compound	symmetry	theory	result
Tl2AgCuTe4	No. 82	DFT-r2SCAN	density 6.79 g/cm³; energy above competing phases 27 meV/atom; cohesive energy 2.67 eV/atom; states at Fermi level 0.031 per eV per atom
Lu4Mn	No. 164	DFT-r2SCAN	density 9.46 g/cm³; cohesive energy 3.99 eV/atom; states at Fermi level 1.006 per eV per atom
Y2CI2	No. 166	r²SCAN+rVV10	density 5.47 g/cm³; energy above competing phases -12 meV/atom; cohesive energy 5.07 eV/atom
Li5Tl2	No. 166	DFT-PBE	density 5.56 g/cm³; energy above competing phases -2 meV/atom; cohesive energy 1.96 eV/atom; states at Fermi level 0.35 per eV per atom